DFT results

InGa5N6 [P31m, #157] by PET-MAD-S 1.6+D3(BJ) (machine-learned potential) -> mixing enthalpy with respect to P63mc InN and P63mc GaN 16.39 meV atom⁻¹
InGaN2 [Cm] by PET-MAD-S 1.6+D3(BJ) (machine-learned potential) -> mixing enthalpy with respect to P63mc InN and P63mc GaN 22.00 meV atom⁻¹